According to HSE06 on r2SCAN geometries, an O atom (neighbours Zn at 2.00 Å (which has 4 O), In at 2.10 Å (5 O), In at 2.11 Å (6 O), Zn at 2.13 Å (4 O); 2.59 Å from the defect) at an O vacancy (charge 0; the missing O was bonded to 2 In and 2 Zn; nearest metals In at 1.4 Å, Zn at 2.2 Å, Zn at 2.6 Å, Zn at 2.6 Å and In at 2.7 Å) in amorphous In-Ga-Zn oxide (In:Ga:Zn = 5:1:6) (remark: such values missed their lab check; a learned potential made the glass) has a quadrupole coupling C_Q of ¹⁷O of 1.99 MHz and a field-gradient asymmetry η of 0.46.
According to ωB97M-V/SMD//B3LYP-D4, the second transition state in the aqueous cleavage of the Si-O bond of Si(OH)3-OGe(OH)3 (a cluster model of SiGe's oxide) by OH⁻ (3 further explicit waters, etchant at 1 mol/L, associative path; at this point: Si-O breaks) has a Si-O Wiberg bond order (bond to the leaving group) of 0.25, an intrinsic atomic orbital charge on the central Si of 1.88 e and an intrinsic atomic orbital charge on the leaving O of -0.99 e.
At the RPBE on rescaled rev-vdW-DF2 geometries level, silver substituted for one ruthenium atom 2.2 Å beneath the CsCl-type RuSi(110) surface terminated by both ruthenium and silicon (remark: the same calculation in rev-vdW-DF2 missed its lab check on pure metals; reference state: run without spin, though it may be magnetic) shows a segregation energy (from the like site 4.2 Å deep, negative if this site is favored) of -0.60 eV.
At the LAK on r2SCAN geometries level, an In atom (bonded to 5 O; 3.67 Å from the defect) at interstitial H (charge -1; as H on metal; nearest metals Zn at 1.5 Å, In at 2.0 Å, In at 3.3 Å, Zn at 3.6 Å and In at 3.7 Å) in a-In–Ga–Zn–O with cation ratio In:Ga:Zn = 1:1:2 (remark: such values missed their lab check, which had only other elements; a learned potential made the glass; usually not the lowest form at this charge; includes a lasting rearrangement of the glass) shows a quadrupole coupling C_Q of ¹¹⁵In of -125 MHz.
According to r²SCAN, vacancy-mediated migration of Ge in RuAl (Pm-3m) (Al-site substitutional–vacancy pair, vacancy also on the Al site) (remark: a structure wasn't relaxed in its final electronic state) has a Bader charge of Ge (in the lowest state) of 0.16 e, a magnetic moment of Ge (in the lowest state) of 0.0 μB, a relaxation volume (in the lowest state) of -0.8 Å³, a shortest Ge-Ru distance (in the lowest state) of 2.54 Å and a shortest Ge-Al distance (in the lowest state) of 3.01 Å.
At the RPBE//rev-vdW-DF2 level, the elementary step Mo(PF3)4* → Mo(PF3)3* + PF3* over the Si termination of hexagonal MoSi2(10-11) (remark: this method puts whole depositions too far uphill) shows a reaction energy (each species adsorbed separately) of -1.32 eV.
At the dielectric-dependent range-separated hybrid r2SCAN level, adsorbed Na atom (Na_ad) on free-standing monolayer 1T-PtSe2 (remark: a charge is only barely stable) shows a most stable charge with Fermi level in mid gap of 1 e, a highest stable charge of 1 e and a lowest stable charge of -1 e.
At the LAK ΔSCF on r2SCAN geometries level, an added O atom (bonded to 5 Ti at 2.07 to 2.26 Å; in the electrode's outer plane) at O on N's site (in the electrode's outer plane) in a stack of TiN(001)/a-HfO2/TiN(001) stack with 5.2 extra O atoms per nm² (remark: atoms' shifts narrowly missed their lab check; one small model of the interface; the stack has a lower, rebuilt form; the oxide's binding energies are probably too high) shows a core-level O 1s binding energy (from the Fermi level, calibrated to one measured line) of 530.64 eV.
According to r2SCAN+rVV10, the band of the rock of CH3 bonded to N (mixed with the rock of CH3 bonded to C; rock of CH2 bonded to C and N; the higher in wavenumber of 2 such; 3 modes per cell) at the reacting site after the step O-H* + Hf(NEtMe)4 → O-Hf(NEtMe)3* + HNEtMe on α-cristobalite SiO2(101) with 4.9 single silanols per nm² (1.6 nm² cell) (remark: the product may have lower forms) has a share of the named motion in the band of 30 %.
According to PBEsol ΔSCF on r2SCAN geometries, a Ti atom (bonded to 6 N at 2.09 to 2.12 Å; 4.2 Å into the electrode from the electrode's outer plane) in a stack of amorphous Al2O3 sandwiched between TiN(001) electrodes (remark: atoms' shifts narrowly missed their lab check; one small model of the interface; the stack has a lower, rebuilt form) has a core-level Ti 2p3/2 binding energy (from the Fermi level, calibrated to one measured line) of 455.61 eV, a core-level Ti 2p binding-energy shift (relative to the mean line inside the electrode) of 0.00 eV, an initial-state part of the Ti 2p shift (relative to the mean line inside the electrode) of 0.00 eV and a final-state (screening) part of the Ti 2p shift (relative to the mean line inside the electrode) of 0.00 eV.
According to HSE, Au on N's site in free-standing monolayer h-BN (remark: such sites, shapes and spins missed their lab check) has a net spin moment (charge +2) of 0.0 μB, a distance from the Au atom to its nearest neighbour, B (charge +2) of 2.15 Å, a Bader charge of the Au atom (charge +2) of -0.31 e, a net spin moment (charge +1) of 1 μB, a distance from the Au atom to its nearest neighbour, B (charge +1) of 2.15 Å and a Bader charge of the Au atom (charge +1) of -0.61 e.
At the HSE06 on r2SCAN geometries level, an In atom (bonded to 5 O at 2.11 to 2.18 Å) in a-In–Ga–Zn–O with cation ratio In:Ga:Zn = 2:1:1 (non-defective cell, melt-quench realization 4) (remark: such values missed their lab check, which had only other elements; a learned potential made the glass) shows a quadrupole coupling C_Q of ¹¹⁵In of 285 MHz.
According to ωB97X-D3(BJ), gaseous Hf(NMe2)3(OH)⁺ (doublet, cation of: tris(dimethylamido)(hydroxo)hafnium) has a highest Hirshfeld spin population on one dimethylamido ligand of 0.91 and a Hirshfeld spin population on the hydroxo ligand of 0.00.
At the ωB97X-D3(BJ) level, gaseous SnF(NH2) (name: amidofluorotin) shows a Sn-F distance of 1.953 Å, a Sn-N distance of 1.998 Å and a F-Sn-N angle of 92 degrees.
According to RPBE + defect scattering theory, Cu at the vanadium position (Cu_V) in VSi2 (P6222) (remark: not checked against measurements; only the initial slope, as a whole at.% may add far less) has a residual resistivity in the dilute limit (averaged over directions) of 70.2 μΩ cm per at.%.
At the rev-vdW-DF2//r2SCAN+rVV10 level, the reaction O-H* + MoO2Cl2 → O-MoO2Cl* + HCl at a full inhibitor layer of bis(dimethylamino)dimethylsilane (bound by SiMe2(NMe2)2 + H* → SiC4H12N* + C2H7N; 2.0 per nm²) on a-TiO2 (4.1 OH/nm²) (cell footprint 1.46 nm²) (remark: not checked against measurements; one patch of a glass that a learned potential made) shows a transition-state energy (relative to the separated reactants) of 0.21 eV, an activation barrier (from the adsorbed state) of 1.10 eV, a shift of the transition-state energy by the inhibitor (inhibited less uninhibited surface, each at its best site) of 0.83 eV, a reaction energy (from the separated reactants to the adsorbed products) of -0.23 eV and a reaction energy (from the separated reactants to the separated products) of 0.05 eV.
According to rev-vdW-DF2//r2SCAN+rVV10, the etch step (*Si)2(*SiCl)SiCl + H2O(g) + H2O(g) → (*Si)2(*SiCl)Si(OH) + HCl(g) + H2O(g) (H2O replacing Cl, with a second H2O as the proton's relay) on Si(100)-(2×1):Cl with one Cl per dimer atom (computational cell spanning 1.18 nm² in the surface plane) (remark: r2SCAN+rVV10 missed its lab check on barriers) has an activation barrier (from the adsorbed state) of 0.26 eV, a transition-state energy (relative to the separated reactants) of -0.26 eV, a reverse barrier (from the adsorbed products) of 0.36 eV and an overall barrier (largest rise from any state to a later one, desorption included) of 0.77 eV.
According to r2SCAN-D4//ωB97X-D3(BJ), the gas-phase dissociation SiPhCl2 → SiPhCl + Cl (remark: not checked against measurements) has a bond dissociation energy at 0 K of 3.55 eV.
At the HSE level, interstitial Pt in MgO (Fm-3m) (with the pure elements as reservoirs) (remark: a lower state may be missing; the guest may have taken a host atom's site; a hybrid suits this metal reservoir poorly; not checked against measurements) shows a formation energy with Fermi level at valence band top (charge +4) of 3.40 eV.
According to r²SCAN, an O atom (bonded to 3 In; 1.87 Å from the defect) at interstitial H (charge -1; as a hydroxyl; nearest metals Ga at 2.3 Å, In at 2.4 Å, In at 2.6 Å, Zn at 2.7 Å and In at 2.7 Å) in a-In–Ga–Zn–O with cation ratio In:Ga:Zn = 4:1:1 (remark: not checked against measurements; a learned potential made the glass; metals trap two of the electrons, and in HSE06 such forms are almost never as stable as charge +1; without the cell's charged background, about 0.2 eV higher per unit of positive charge; with the core hole its sign may differ) has an initial-state O 1s binding-energy shift (relative to its element's mean in the defect-free film) of -0.07 eV and an initial-state O 1s binding-energy shift (relative to the same atom without the defect) of 0.05 eV.
At the harmonic transition-state theory on rev-vdW-DF2 level, the reaction SiI2CH3* → CH3* + SiI2* on Si-terminated Mo3Si(110) (remark: this method missed its lab check on barriers) shows a log10 of the forward rate constant in s⁻¹ (200 °C) of -2.8, a log10 of the forward rate constant in s⁻¹ (300 °C) of -0.1, a log10 of the forward rate constant in s⁻¹ (400 °C) of 1.8 and a log10 of the backward rate constant in s⁻¹ (300 °C, per site at unit coverages) of 2.0.
At the r2SCAN ΔSCF level, a silicon–carbon divacancy (VSi–VC) in 4H-SiC (4H polytype, charge -2, on the Si site with 4 C at 1.88 to 1.89 Å and the C site with 4 Si at 1.88 to 1.90 Å, atom: Si with 3 C at 1.88 Å, 1.9 Å from the defect) (remark: such values missed their lab check; the frozen core may make Si's shifts 10 to 20% too large; less sure, as charge may have moved towards the hole) shows a core-level Si 2p binding-energy shift (relative to the same site in the perfect crystal) of -0.62 eV, a core-level Si 2p binding-energy shift (relative to the mean over Si's sites in the perfect crystal) of -0.64 eV and a final-state (screening) part of the Si 2p shift (relative to the same site in the perfect crystal) of -0.66 eV.
At the r²SCAN level, an In atom (bonded to 6 O; 3.60 Å from the defect) at interstitial H (charge -1; as a hydroxyl; nearest metals In at 2.6 Å, In at 2.8 Å, In at 2.8 Å, In at 2.9 Å and Ga at 3.0 Å) in amorphous oxide of In and Ga in the atomic ratio 3:1 (remark: such values missed their lab check, which had only other elements; a learned potential made the glass; the structure isn't a minimum in HSE06; it may ionize in a larger cell; metals trap two of the electrons, and in HSE06 such forms are almost never as stable as charge +1; includes a lasting rearrangement of the glass) shows a quadrupole coupling C_Q of ¹¹⁵In of -184 MHz and a field-gradient asymmetry η of 0.64.
According to optB88-vdW//rev-vdW-DF2, scission of surface-bound CCCH(O)O into surface-bound HCOO and C2 on Mo(321) (remark: the same calculation in rev-vdW-DF2 missed its lab check) has an activation barrier from the adsorbed reactant of 0.37 eV.